First-principles data

HfVS4 in No. 65 / PBEsol / ρ: 5.044 g/cm3 / average nearest-neighbour interatomic distance: 2.371 Å / cell parameter a: 8.275 Å / unit cell dimension b: 8.339 Å / lattice parameter c: 3.413 Å / mean distance d_avg of the 3 nearest atoms from the S site: 2.420 Å
TaSi5C6 in P3m1, +3% biaxial strain in the (0001) plane / GFN1-xTB (tight binding) / average volume per atom: 12.3 Å³/atom